Relaxed structures from a DFT study of an ordered monolayer of the phosphonic acid C11H26NO3P (R-PO(OH)2 → RPO3H* + ½ H2, R = 11-aminoundecyl) on bare Mo(110)

They can include metastable forms, forms that only their symmetry keeps from distorting, and reference structures, such as a clean host or a free molecule. Many lattices were held, and may come from another functional. Learned potentials proposed many of the starting structures, and made any amorphous part.

A slab (11 C, 25 H, 16 Mo, 1 N, 3 O and 1 P atoms), relaxed in rev-vdW-DF2 with the first 8 atoms held:
57
Lattice="-5.4456 0 0 -0.9076 -5.1342 0 0 0 42" pbc="T T F"
Mo -5.446 -3.851 1
Mo -2.723 -3.851 1
Mo -3.63 -1.284 1
Mo -0.908 -1.284 1
Mo -4.538 -2.567 3.223
Mo -1.815 -2.567 3.223
Mo -2.723 0 3.223
Mo 0 0 3.223
Mo -5.455 -3.844 5.461
Mo -2.725 -3.848 5.474
Mo -3.631 -1.274 5.453
Mo -0.892 -1.296 5.45
Mo -2.713 -0.006 7.538
Mo -1.847 -2.538 7.604
Mo -4.554 -2.584 7.681
Mo -5.428 -0.022 7.669
O -6.289 -4.979 9.826
O -4.662 -2.893 9.867
O -1.721 -2.578 10.089
H -2.645 -2.926 10.223
P -5.922 -3.606 10.38
H -3.835 -4.83 11.656
C -5.688 -3.79 12.16
H -4.215 -0.75 12.213
C -4.649 -4.904 12.404
H -5.333 -2.821 12.551
H -1.202 -4.019 12.656
H -1.38 -0.855 13.191
C -4.032 -4.863 13.801
H -3.532 -3.885 13.944
H -2.623 -1.828 13.98
C -2.108 -0.848 14.027
H -4.823 -4.911 14.573
H -5.063 -1.858 14.765
H -1.754 -4.877 15.389
C -1.363 -0.723 15.357
H -0.857 -2.816 15.581
C -0.344 -1.834 15.601
H -2.093 -0.702 16.188
H -3.31 -2.844 16.323
C -5.033 -1.681 16.92
H -4.517 -0.701 16.937
H -4.54 -3.77 17.198
C -4.018 -2.795 17.173
H -1.495 -3.759 17.842
H -0.314 -1.649 17.754
C -3.235 -2.624 18.475
H -2.733 -1.636 18.475
H -2.725 -4.705 18.701
C -2.203 -3.729 18.69
H -3.944 -2.619 19.323
H -5.273 -0.388 19.945
C -1.413 -3.575 19.983
H -0.934 -2.577 20.004
N -5.791 -4.583 20.063
H -2.119 -3.6 20.842
H -5.336 -4.565 20.979

A slab (11 C, 25 H, 16 Mo, 1 N, 3 O and 1 P atoms), relaxed in rev-vdW-DF2 with the first 8 atoms held:
57
Lattice="5.4456 0 0 -1.8152 5.1342 0 0 0 42" pbc="T T F"
Mo 0.908 1.284 1
Mo 3.63 1.284 1
Mo 0 3.851 1
Mo 2.723 3.851 1
Mo 0 0 3.223
Mo 2.723 0 3.223
Mo -0.908 2.567 3.223
Mo 1.815 2.567 3.223
Mo 3.619 1.291 5.418
Mo 0.905 1.283 5.481
Mo 0.01 3.843 5.457
Mo 2.727 3.853 5.479
Mo 5.415 0.02 7.528
Mo 1.864 2.556 7.601
Mo -0.904 2.565 7.691
Mo 0.891 5.12 7.681
O -0.772 2.715 9.85
O 0.674 4.929 9.881
O 1.795 2.672 10.033
H 1.823 1.693 10.215
P 0.425 3.497 10.378
H -1.426 4.92 11.784
C 0.285 3.614 12.174
H 1.111 4.265 12.506
H 0.436 2.622 12.634
H 3.609 3.408 12.582
C -1.081 4.214 12.566
H 4.432 0.961 13.469
H 1.506 0.645 13.835
C -1.044 4.951 13.905
C 4.856 0.381 14.314
H 2.335 4.68 14.49
H -0.664 4.279 14.699
H 3.116 2.397 15.103
H 0.169 2.105 15.379
C 4.909 1.27 15.557
C 3.544 1.833 15.957
H 2.843 0.996 16.145
H -0.114 0.695 16.404
H 1.781 3.837 16.749
H -1.16 3.583 16.996
C 3.595 2.738 17.188
C 2.227 3.285 17.6
H 1.54 2.438 17.797
H 4.035 2.178 18.035
H 2.266 0.136 18.369
H 2.963 5.045 18.624
C 2.277 4.199 18.825
C 0.904 4.736 19.229
H 0.218 3.9 19.462
H 2.727 3.657 19.678
H 1.033 1.585 20.032
H 3.478 1.368 20.217
C 2.766 0.54 20.431
N 1.414 0.997 20.78
H 1.363 5.133 21.301
H 1.431 1.574 21.624

A slab (11 C, 25 H, 16 Mo, 1 N, 3 O and 1 P atoms), relaxed in rev-vdW-DF2 with the first 8 atoms held:
57
Lattice="-5.4456 0 0 -0.9076 -5.1342 0 0 0 42" pbc="T T F"
Mo -5.446 -3.851 1
Mo -2.723 -3.851 1
Mo -3.63 -1.284 1
Mo -0.908 -1.284 1
Mo -4.538 -2.567 3.223
Mo -1.815 -2.567 3.223
Mo -2.723 0 3.223
Mo 0 0 3.223
Mo -3.642 -1.288 5.441
Mo -5.43 -3.858 5.456
Mo -2.709 -3.864 5.471
Mo -0.938 -1.27 5.466
Mo -4.527 -2.517 7.532
Mo -6.262 -5.096 7.603
Mo -1.868 -2.547 7.636
Mo -2.739 -0.015 7.726
O -1.208 -3.813 9.417
O -3.527 -4.822 9.849
H -5.649 -1.29 10.012
P -2.132 -4.571 10.431
O -0.493 -0.797 10.841
H -3.053 -1.831 11.186
C -2.189 -3.672 11.98
H -4.222 -2.909 11.958
C -3.192 -2.515 12.041
H -1.162 -3.298 12.142
H -4.798 -5.02 12.711
H -2.39 -4.409 12.777
C -3.015 -1.756 13.358
H -1.972 -1.384 13.411
H -5.021 -0.964 13.521
C -3.98 -0.591 13.559
H -3.117 -2.462 14.205
H -5.536 -3.109 14.305
C -4.651 -4.999 14.884
H -3.608 -4.623 14.917
H -1.209 -4.217 15.106
C -5.613 -3.839 15.134
H -3.821 -0.589 15.717
H -0.846 -1.249 15.884
C -5.376 -3.124 16.463
H -4.341 -2.726 16.484
H -1.949 -2.382 16.666
C -0.916 -1.983 16.71
H -5.435 -3.85 17.296
H -2.56 -4.549 17.448
C -0.71 -1.268 18.045
H -5.131 -0.85 18.085
H -2.753 -0.554 18.231
C -1.724 -0.149 18.274
H -0.768 -2.004 18.87
H -3.385 -2.808 19.039
C -2.448 -4.559 19.603
H -1.408 -4.171 19.663
N -3.482 -3.523 19.767
H -1.656 -0.147 20.431
H -3.373 -3.041 20.662
